DFT results

[r2SCAN with semicore states] indium zinc oxide (amorphous, 5 In per 1 Zn), In atom (bonded to 6 O at 2.07 to 2.29 Å), pristine, quenched model 6 (remark: such values missed their lab check, which had only other elements; a learned potential made the glass; the sign means little, as η is near 1): quadrupole coupling constant C_Q of ¹¹⁵In = 277 MHz